Computed values

formula; symmetry; method; result
AgCuCdSiS₄; I-4; r2SCAN; "compliances at 0 K (S11 + S12) 13.2 1/TPa; compliances at 0 K (S13) -9.43 1/TPa; compliances at 0 K (S33) 25.4 1/TPa"
WCoP₂; P6₃/mmc; r2SCAN; "compliances at 0 K (S11 + S12) 2.49 1/TPa; compliances at 0 K (S13) -0.86 1/TPa; compliances at 0 K (S33) 2.95 1/TPa"
MnRhAs; P-62m; r2SCAN; "compliances at 0 K (S11 + S12) 4.10 1/TPa; compliances at 0 K (S13) -2.10 1/TPa; compliances at 0 K (S33) 7.21 1/TPa"
AgInS₂ (AIS); R-3m; r2SCAN; "compliances at 0 K (S11 + S12) 7.71 1/TPa; compliances at 0 K (S13) -3.87 1/TPa; compliances at 0 K (S33) 13.6 1/TPa"
GeSi7O16; P3121; r2SCAN; "compliances at 0 K (S11 + S12) 11.0 1/TPa; compliances at 0 K (S13) -1.66 1/TPa; compliances at 0 K (S33) 9.88 1/TPa"
BaY₂PdO₅; P4/mbm; r2SCAN; "compliances at 0 K (S11 + S12) 3.54 1/TPa; compliances at 0 K (S13) -1.01 1/TPa; compliances at 0 K (S33) 4.01 1/TPa"
CoB (cobalt monoboride); Pnma; r2SCAN; "compliances at 0 K (S11) 3.73 1/TPa; compliances at 0 K (S22) 2.85 1/TPa; compliances at 0 K (S33) 2.55 1/TPa; compliances at 0 K (S12) -1.26 1/TPa; compliances at 0 K (S13) -1.07 1/TPa; compliances at 0 K (S23) -0.63 1/TPa"
β-iron(II) selenide; P4/nmm; r2SCAN+rVV10; "compliances at 0 K (S11 + S12) 11.4 1/TPa; compliances at 0 K (S13) -5.65 1/TPa; compliances at 0 K (S33) 41.7 1/TPa"
NiPdGe; P4/nmm; r2SCAN; "compliances at 0 K (S11 + S12) 4.03 1/TPa; compliances at 0 K (S13) -1.80 1/TPa; compliances at 0 K (S33) 4.99 1/TPa"
Ni₃TeO₆ (nickel orthotellurate); R3; r2SCAN+U; "compliances at 0 K (S11 + S12) 2.90 1/TPa; compliances at 0 K (S13) -1.21 1/TPa; compliances at 0 K (S33) 4.73 1/TPa"
Ta₅B₆; Cmmm; r2SCAN; "compliances at 0 K (S11) 1.99 1/TPa; compliances at 0 K (S22) 1.88 1/TPa; compliances at 0 K (S33) 2.32 1/TPa; compliances at 0 K (S12) -0.29 1/TPa; compliances at 0 K (S13) -0.61 1/TPa; compliances at 0 K (S23) -0.51 1/TPa"
YRh₄B₄; P4₂/nmc; r2SCAN; "compliances at 0 K (S11 + S12) 2.18 1/TPa; compliances at 0 K (S13) -0.79 1/TPa; compliances at 0 K (S33) 3.01 1/TPa"
Cu₄TiS₄; I-42m; r2SCAN; "compliances at 0 K (S11 + S12) 8.17 1/TPa; compliances at 0 K (S13) -4.36 1/TPa; compliances at 0 K (S33) 13.5 1/TPa"
rhombohedral Al4C3; R-3m; r2SCAN; "compliances at 0 K (S11 + S12) 2.28 1/TPa; compliances at 0 K (S13) -0.32 1/TPa; compliances at 0 K (S33) 2.74 1/TPa"
NiTa2O6; P42/mnm; r2SCAN+U; "compliances at 0 K (S11 + S12) 3.05 1/TPa; compliances at 0 K (S13) -1.14 1/TPa; compliances at 0 K (S33) 3.35 1/TPa"
MnPtF₆; R-3; r2SCAN+U; "compliances at 0 K (S11 + S12) 41.7 1/TPa; compliances at 0 K (S13) -16.5 1/TPa; compliances at 0 K (S33) 27.0 1/TPa"